r²SCAN+rVV10 gives amorphous silicon-arsenic-tellurium-sulfur (15 at.% Si, 5 at.% As, 50 at.% Te and 30 at.% S) (remark: a learned potential made the glass; the alloy has partly unmixed) a density d of 4.14 g/cm^3. a learned potential predicts that amorphous Si21.5Al17.6O43.8N17 has a volumetric mass density of 2.748 g/cm^3, a number density of 81.968 atoms/nm³ and an average coordination number of the cations of 4.136. r²SCAN+rVV10 gives amorphous Ta58Hf24Nb18 oxide (remark: a learned potential made the glass) a volumetric mass density of 7.222 g/cm^3, a Young's modulus (Y) of 89.505 GPa, an average coordination number of the cations of 5.736, an average distance between bonded atoms of 1.992 Å and a formation energy of -3.139 eV atom⁻¹. r²SCAN+rVV10 predicts that amorphous Zr11.3Ti10.2Hf7.8Al4.8O65.9 (remark: a learned potential made the glass) has a density d of 5.70 g/cm^3. r²SCAN predicts that amorphous zirconium-molybdenum (72 at.% Zr and 28 at.% Mo) (remark: a learned potential made the glass) has a volumetric mass density of 7.301 g/cm^3, an average CN of 12.613, an average distance between bonded atoms of 3.126 Å and a formation energy of 0.132 eV atom⁻¹. r²SCAN+rVV10 predicts that amorphous Si42Ge27Se26Te5 (remark: a learned potential made the glass) has a density d of 3.93 g/cm^3. r²SCAN+rVV10 predicts that amorphous Zn55In16Sn15Si14 oxide (remark: a learned potential made the glass) has a volumetric mass density of 5.551 g/cm^3, a Young's modulus (Y) of 101.501 GPa, an average coordination number of the cations of 4.733, an average distance between bonded atoms of 1.996 Å and a formation energy of -1.888 eV atom⁻¹. r²SCAN+rVV10 gives amorphous Ga24.7Sn7.1Si5.6O62.5 (remark: a learned potential made the glass) a volumetric mass density of 5.096 g/cm^3, a Young's modulus (Y) of 119.300 GPa, an average coordination number of the cations of 4.774, an average distance between bonded atoms of 1.902 Å and a formation energy of -2.089 eV atom⁻¹.